At the HISS level, S-decorated O vacancy near the interface of amorphous HfO₂ on amorphous InGaZn₄O₇ (depth in a-InGaZn₄O₇ = 0.6 Å, relative to interface 1) (remark: one site in one model; the passivant doesn't stay bonded at the defect; includes a wider rearrangement of the stack; an unsure charge correction; the same calculation in HSE06 missed its lab check) shows a (+6/+4) charge transition level above the VBM of amorphous InGaZn₄O₇ of 2.29 eV.